| Compound | Space group | Case | Theory | Result |
|---|---|---|---|---|
| NiAgO₄ | #38 | - | PBE+rVV10L | electronic density of states near the Fermi level (within about 0.2 eV) 0.503 states/eV per atom |
| ordered W₀.₅Mo₀.₅SSe | #187 | -0.5% biaxial strain in the (0001) plane | PET-OMAD-S+D3(BJ) (machine-learned potential) | atomic volume 17 A^3/atom |
| BiCu₄LiO₄ | #5 | -0.5% biaxial strain in the (001) plane | DFT (PBEsol) | CBM effective mass 0.94 m_0 |
| Sn₂CuAu | #44 | -1.5% uniaxial strain along [010] | DFT (PBEsol) | atomic volume 20 A^3/atom |